Computed values

Within DFT-PBEsol, a CuPt-ordered In0.5Ga0.5Sb(11-20) slab (9.1 Å thick film) is found to have a VBM depth below vacuum of 4.64 eV.

Within DFT-PBEsol, a P2SSi2(010) slab (space group #36) (9.4 Å thick film) is found to have a VBM depth below vacuum of 5.51 eV.

Within vdW-DF, a sheet of 6H-CdI2 (space group P-3m1) (2 layers) is found to have a VBM depth below vacuum of 6.58 eV.

Measurements on CdTe (F-43m) find an ionisation energy of 5.8 eV. Within HSE06@PBE, a wurtzite CdTe(10-10) slab (15.9 Å thick film) is found to have a VBM depth below vacuum of 5.66 eV.